Computed values

A Zn atom (bonded to 4 O; 3.07 Å from the defect) at interstitial H (charge +1; as a hydroxyl; nearest metals Ga at 2.4 Å, Ga at 2.4 Å, Ga at 2.5 Å, Ga at 2.9 Å and Zn at 3.1 Å) in a-Ga-Zn-O (cation ratio Ga:Zn = 5:1) was studied in HSE06 on r2SCAN geometries (remark: such values missed their lab check; a learned potential made the glass), where its ⁶⁷Zn C_Q equals -16.9 MHz.